{"compound": "barium copper rhodium oxide (BaCu3Rh4O12)", "space_group": "Im-3", "method": "r2SCAN+U", "avg. Bader charge (Ba) [e]": 1.55, "avg. Bader charge (Cu) [e]": 1.22, "avg. Bader charge (Rh) [e]": 1.61, "avg. Bader charge (O) [e]": -0.97}
{"compound": "Sr-Au-Zn-Al compound Sr2Au3Zn4Al", "space_group": "P-4m2", "method": "r²SCAN", "avg. Bader charge (Sr) [e]": 1.43, "avg. Bader charge (Au) [e]": -1.17, "avg. Bader charge (Zn) [e]": -0.01, "avg. Bader charge (Al) [e]": 0.69}
{"compound": "MgAgAl3", "space_group": "P-1", "method": "r²SCAN", "avg. Bader charge (Mg) [e]": 1.55, "avg. Bader charge (Ag) [e]": -1.55, "avg. Bader charge (Al) [e]": 0.00}
{"compound": "YCuSnTe3", "space_group": "Cmcm", "method": "r2SCAN+rVV10", "avg. Bader charge (Y) [e]": 1.81, "avg. Bader charge (Cu) [e]": 0.12, "avg. Bader charge (Sn) [e]": 0.84, "avg. Bader charge (Te) [e]": -0.92}
{"compound": "MnPtZn4", "space_group": "Cmmm", "method": "r²SCAN", "avg. Bader charge (Mn) [e]": 0.79, "avg. Bader charge (Pt) [e]": -1.24, "avg. Bader charge (Zn) [e]": 0.11}
{"compound": "antiperovskite CSnY3", "method": "r²SCAN", "avg. Bader charge (Y) [e]": 1.57, "avg. Bader charge (Sn) [e]": -2.31, "avg. Bader charge (C) [e]": -2.40}
{"compound": "Ba2V2O7", "space_group": "P-1", "method": "r²SCAN", "avg. Bader charge (Ba) [e]": 1.67, "avg. Bader charge (V) [e]": 2.22, "avg. Bader charge (O) [e]": -1.11}
{"compound": "rubidium sodium silver fluoride (RbNa4Ag3F12)", "space_group": "Im-3", "method": "r²SCAN", "avg. Bader charge (Rb) [e]": 0.91, "avg. Bader charge (Na) [e]": 0.90, "avg. Bader charge (Ag) [e]": 1.31, "avg. Bader charge (F) [e]": -0.70}
{"compound": "As2Se3", "space_group": "C2/m", "method": "r2SCAN+rVV10", "avg. Bader charge (As) [e]": 0.59, "avg. Bader charge (Se) [e]": -0.39}
{"compound": "Ti-Zn-Ga compound Ti2ZnGa", "space_group": "Fm-3m", "method": "r²SCAN", "avg. Bader charge (Ti) [e]": 1.03, "avg. Bader charge (Zn) [e]": -0.82, "avg. Bader charge (Ga) [e]": -1.23}
{"compound": "La-Au-Zn compound La4AuZn", "space_group": "Pnma", "method": "r²SCAN", "avg. Bader charge (La) [e]": 0.92, "avg. Bader charge (Au) [e]": -1.99, "avg. Bader charge (Zn) [e]": -1.68}
{"compound": "ordered WTe0.5Se1.5", "space_group": "P3m1", "method": "r2SCAN+rVV10", "avg. Bader charge (W) [e]": 1.06, "avg. Bader charge (Te) [e]": -0.32, "avg. Bader charge (Se) [e]": -0.60}